Simulation summary

PBEsol predicts that Au1 Ba1 Pd2(10-10) surface (space group R-3m, No. 166) (5.3-Å-thick slab) has an electron work function of 3.53 eV.
LDA gives a sheet of IrNiSe4 (space group C2/m) (2 layers) an electron work function of 5.45 eV.